Simulation summary

crystal, system, functional, mean internuclear distance r of the bonds taking part in the stretch [Å]
"SiO₂(101) (α-cristobalite, 4.9 single silanols/nm²)", "band of the Si-O stretch of OH bonded to Hf and Si (one mode per cell) at the reacting site before the step O-HfBr3* + H2S → O-HfBr2(SH)* + HBr (earlier: HfBr4 binds at O-H and loses Br as HBr), 1.6 nm² supercell", rev-vdW-DF2, 1.689